Task: estimate the r²SCAN result for a Ge dangling bond (backed by two Si and one Ge) with added Cl near the interface of SiO2 on relaxed Si0.5Ge0.5(001) (0.5 Å into the Si0.5Ge0.5 from interface 2) (remark: one site in one model; shallow levels aren't counted; a lower structure may be missing).
Answer: stable charge state q for E_F anywhere in the Si0.5Ge0.5 band gap 0.00 e

Task: estimate the r²SCAN result for a Si–Hf defect pair (Si(Al)–Hf(Al)) in wurtzite AlN (P63mc) (charge 0) (remark: such values missed their lab check).
Answer: N 1s binding energy shift relative to defect-free bulk in the initial-state approximation (single atom 1.5 Å from the defect centre) 0.12 eV, initial-state N 1s core-level shift (ΔBE) from the pristine host for one atom in the shell 2.5 Å from the defect center, 4th of the shell's 4 site classes in descending order of value -0.05 eV, N 1s E_B(defective) − E_B(pristine), initial state only, single atom, 3rd highest value of 4 kinds of site at 2.5 Å from the defect centre 0.08 eV, initial-state ΔE_B(N 1s) w.r.t. perfect crystal (one atom at r = 2.5 Å from defect center, 2nd highest value of 4 site types at this r) 0.23 eV, initial-state ΔE_B(N 1s), defective minus perfect crystal, for a single atom 2.5 Å from the defect centre (highest signed value of 4 site types there) 0.37 eV and N 1s binding energy shift relative to defect-free bulk in the initial-state approximation (single atom 3.3 Å from the defect centre) 0.03 eV

Q: What does DD-PBE0 on HSE06 geometries give for a substitutional technetium impurity at the zinc site in wurtzite ZnO (P6₃mc, hexagonal) (charge +3, spin 1, about C3v symmetry, nucleus: Tc with 5 O at 1.83 to 2.11 Å, part of the defect and with the most spin)?
A: The atomic spin population (Voronoi partitioning) is 1.524 electrons.

Q: What does HSE06 on r2SCAN geometries give for an O vacancy with one H 2.6 Å away (charge 0; as H on metal; the missing O was bonded to 3 In; the metals nearest to the vacant site are In at 2.0 Å, In at 2.1 Å, In at 2.3 Å, Zn at 3.3 Å and Zn at 3.3 Å) in amorphous In-Zn oxide (In:Zn = 5:1) (remark: not checked against measurements; a learned potential made the glass; it may ionize in a larger cell; this form is never the stable one in HSE06)?
A: The standard deviation of the full EPR spectrum due to In, Ga and H hyperfine splittings is 379.6 mT, the residual In, Ga and H hyperfine-induced ESR width without the dominant nucleus (SD of the full spectrum about its centre) is 49.6 mT and the spin participation number divided by the number of atoms in the cell (N ≈ 170) is 0.042.

Task: estimate the ωB97X-D3(BJ) result for the pre-reactive complex for gas-phase ligand exchange between HfH3I and SiH4 to form HfH4 and SiH3I (singlet).
Answer: separation of the silicon and iodine atoms between which the reaction forms a bond 5.16 Å and Mayer bond order (MBO) of the Si–I bond created during the reaction 0.00

Task: estimate the HSE06 on r2SCAN geometries result for Ti-doped Si (Fd-3m, 3.9×10²⁰ cm⁻³, 0.781 at.% substitutional Ti) (periodic array of neutral dopants, at the undoped r2SCAN lattice, no spin-orbit coupling) (remark: not checked against measurements).
Answer: Ω_cell × rms electron–dopant matrix element M_kk′ for k and k′ 0.58 Å⁻¹ apart at 0.04 eV from the band edge 44 eV Å³

Task: estimate the r2SCAN ΔSCF on r2SCAN+rVV10 geometries result for a Cl atom (bonded to N of the surface) of reacted Cl2 (split into Cl (on Hf) and Cl (on N)) on aminated monoclinic HfO2(001) (bridging NH2: 3.8 nm⁻², bridging OH: 3.8 nm⁻²) (coverage 0.95 per nm²) (remark: its lab check passed, but had no case like this; the surface is metastable, as it has a lower form; other products may be lower; less sure, as electrons probably drifted into a level that the hole pulls down).
Answer: Cl 2p3/2 binding energy (referenced to the vacuum level of the adsorbate-free surface, calibrated to one measured line) 204.39 eV

Q: What does r²SCAN give for ZrO2 (P21/c) (baddeleyite structure, axes a < b < c, β = 99°, in shear on (011) along [100], other stresses relaxed) (remark: this method missed its lab check; the functionals may not fail in the same way)?
A: The ratio of ideal shear strength to shear modulus is 0.119.

Task: estimate the transition-state theory on r2SCAN+rVV10 result for the etch step (*N)2(*NH)SiF + HF(g) + HF(g) → (*N)2SiF2···*NH2 + HF(g) (HF adding across the Si-N back bond (to *NH), with a second HF as the proton's relay) on β-Si3N4(0001) slab capped with 6.0 OH/nm² and 6.0 NH/nm² (1.50 nm² cell) (remark: this method missed its lab check on barriers; a higher saddle may lie on the way; the products lie above the transition state; the surface is metastable, as it has a lower form).
Answer: log10(k/s⁻¹) for barrier crossing from the adsorbed state at 25 °C -1.1 and log10(k/s⁻¹) for barrier crossing from the adsorbed state at 250 °C 4.4

Task: estimate the rev-vdW-DF2//r2SCAN+rVV10 result for the ligand transfer F* + CH3COCl → Cl* + CH3COF, which hands Cl to a top Ga atom (originally bonded to 3 F and 2 O) on fluorinated β-Ga2O3(010), with 11.6 F per nm² (1.37 nm² cell) (remark: not checked against measurements; the surface is metastable, as it has a lower form).
Answer: adsorption energy E_ads prior to reaction, with negative values for exothermic adsorption -0.97 eV

Q: What does r2SCAN+rVV10 give for (Sc,P)-codoped HfO2 in the non-polar Pbcn phase, with Sc on 9.38% and P on 9.38% of cation sites (stress-free, one quasi-random Hf26Sc3P3O64 cell) (remark: not checked against measurements)?
A: The shortest cell edge in the pseudocubic setting is 4.857 Å, the middle pseudocubic lattice parameter is 5.093 Å and the long-axis lattice parameter of the pseudocubic cell is 5.554 Å.

Task: estimate the RPBE-D3(0) on r2SCAN+rVV10 geometries result for one Cl atom on free-standing graphene with a divacancy whose 4 rim atoms each carry one H (remark: r2SCAN+rVV10 missed the one such barrier measured; partly strain, at r2SCAN+rVV10's lattice constant).
Answer: ΔE from the free atom to the saddle point for through-sheet diffusion 2.43 eV, energy relative to ½ Cl2 at the transition state for passing through 3.73 eV and penetration TS energy referenced to an adatom on the defect-free sheet 3.42 eV

Q: What does ωB97M-V/SMD//B3LYP-D4 give for the wet chemical oxidation of the In-Sb bond in InSb (cluster model InCl2(H2O)-SbH2) by aqueous H2O2 (3 further explicit waters, etchant at 1 mol/L, multistep oxidation) (remark: this method missed its lab check; the metal has fewer neighbors than in many solids, so may react far more easily than its film; the metal may hold too few waters; ωB97M-V's barriers on metals are below measured ones)?
A: The log10(k_Eyring/s⁻¹) per bond at 25 °C with 1 mol/L etchant is -8.2.

Q: What does harmonic transition-state theory on rev-vdW-DF2 give for the reaction Rh(cod)(Cp)* → Rh(cod)* + (Cp)* on Rh(111) precovered with 5.7 NH per nm² (1.57 nm² cell, cod: 1,5-cyclooctadiene) (remark: this method missed its lab check on clean surfaces' barriers; the barrier may be too high, as the path starts above the reactants' lowest state; a lower path may have been missed; may be too fast, as any rise to the separated fragments isn't counted)?
A: The lg(k_fwd/s⁻¹) at 200 °C is -12.4, the lg(k_fwd/s⁻¹) at 300 °C is -8.0, the lg(k_fwd/s⁻¹) at 400 °C is -4.9 and the log10 of the reactive sticking probability at 300 °C, assuming no blocking by the layer is -17.2.

Task: estimate the r2SCAN on r2SCAN+rVV10 geometries result for the reaction Al-O + H2 → Al-H + H-O of one molecule with one Al-O bond in a-LaAlO3 (at one 1.76 Å bond picked as typical, with the attacked Al bonded to 4 O, and the leaving O to 2 Al and 1 La at angles of 113° and 125° to the bond) (remark: barely checked against measurements; a learned potential made the glass; other bonds change too; probably about 0.2 eV too low, to judge by coupled cluster on molecules; the search is unsure in glasses with a metal; includes the molecule's move from another atom, where it may react more easily; the attacked bond doesn't fully break).
Answer: activation energy relative to the molecule's lowest-energy state next to the bond 1.23 eV

Task: estimate the HSE06 result for Se on Si's site near the interface of pseudomorphic Si0.75Ge0.25 on Si(001) (2.1 Å into the Si0.75Ge0.25 from interface 1, at a site bonded to 4 Si) (remark: one site in one model).
Answer: net spin magnetic moment in charge state 0 0.00 Bohr magnetons, nearest-neighbour distance of the Se atom (Se–Si), q = 0 2.517 Å and IAO atomic charge of Se for the defect in charge state 0 -0.04 e

Task: estimate the PBE0-D3(BJ)//ωB97X-D3(BJ) result for gaseous CoCp(CO)(CNMe) (name: carbonyl(cyclopentadienyl)(methyl isocyanide)cobalt) (remark: not checked against measurements).
Answer: vertical electron detachment energy of the anion 1.21 eV

Q: What does PBEsol ΔSCF on r2SCAN geometries give for a H–N defect pair (H(i)–N(O)) in romarchite (SnO) (charge 0, atom: N with 1 H at 1.03 Å, 3 Sn at 2.18 to 2.19 Å and 2 O at 2.70 Å, part of the defect) (remark: such values missed their lab check)?
A: The N 1s XPS chemical shift vs. N on the O site (q = -1) is 1.00 eV.

Q: What does r2SCAN with half a core hole give for an O atom (neighbours Ga at 1.83 Å (which has 4 O), In at 2.07 Å (6 O), In at 2.21 Å (6 O)) in amorphous InGaZnO_x (In/Ga/Zn molar ratio 2/3/1) (defect-free, quenched sample 3, 1 eV broadening, energy scale calibrated to ZnO's measured peak) (remark: not checked against measurements; a learned potential made the glass)?
A: The O K-edge XAS peak cross-section (1st of 3 peaks) is 0.74 Mb, the σ_peak (O K-edge, 2nd of 3 peaks) is 1.40 Mb and the O K-edge absorption cross section at the 3rd of 3 peaks is 0.42 Mb.

Task: estimate the HSE06 result for interstitial H near the interface of Si3N4 on Si(111) (1.3 Å into the amorphous Si3N4 from interface 2, bonded to 1 N at charge +1, bonded to 1 N at charge -1) (remark: one site in one model).
Answer: net spin magnetic moment in charge state +1 0.00 Bohr magnetons, nearest-neighbour distance of the H atom (H–N), q = +1 1.022 Å and IAO atomic charge of H for the defect in charge state +1 0.34 e

Q: What does PBEsol give for interstitial C at the Al-terminated θ-CuAl2(001)/Ta-terminated WC-type TaN(0001) coincidence interface (one solute atom per 1.08 nm², matched at 3:15 surface cells, rotated by 15°, TaN strained by 0.1% and -3.7%) (remark: not checked against measurements; an idealized interface, with no sites tried inside the TaN)?
A: The most negative segregation energy from an interstitial site in bulk CuAl2 (negative if segregation is favoured) is -0.50 eV.

Q: What does r²SCAN give for a H–Al defect pair (H(i)–Al(La)) in hexagonal La2O3 (P-3m1) (charge -1, Cs symmetry, local vibrational mode: the 4th highest of 7, mainly a stretch of O-Al)?
A: The fraction of the mode's kinetic energy on one O atom 1.78 Å from the defect Al atom is 0.40, the fraction of the mode's kinetic energy localized on the defect's Al atom is 0.38, the fraction of the mode's kinetic energy localized on the defect's H atom is 0.07, the fractional contribution to the mode's kinetic energy from the larger contributor of 2 oxygen atoms 1.79 Å from the defect's aluminum is 0.05, the fraction of the mode's kinetic energy on an O atom 1.79 Å from the defect's Al (smaller fraction of 2 such atoms) is 0.03 and the angle between the c axis and the displacement of the defect Al atom is 88 deg.

Task: estimate the r2SCAN+rVV10 result for Ta(NMe2)5 adsorbed on bare NiSi(010), in the setting Pnma, whose b is the shortest axis (coverage 0.44 per nm², intact) (remark: the thin slab distorts; the surface is metastable, as it has a lower form; at best metastable, as a reacted form is lower in r2SCAN+rVV10).
Answer: surface distortion energy 0.40 eV, distortion energy of the adsorbate, E_dist,ads 1.75 eV, interaction energy of adsorbate and substrate frozen in their adsorbed geometries -3.73 eV and ΔE_c,nl on adsorption (nonlocal dispersion term) -1.05 eV

Task: estimate the rev-vdW-DF2 result for H2O* → OH* + H* on Si-terminated PtSi(011) (b < a < c) with 7.6 O nm⁻² preadsorbed (1.58 nm² cell) (remark: this method missed its lab check on clean surfaces' barriers; the layer has a lower arrangement that the search missed; the surface itself rearranges; counts from the reactant's rearranged layer; may include a further rebuilding of the surface; any barrier to entering the layer is left out).
Answer: E_a,app (from the gas-phase reactant) -0.33 eV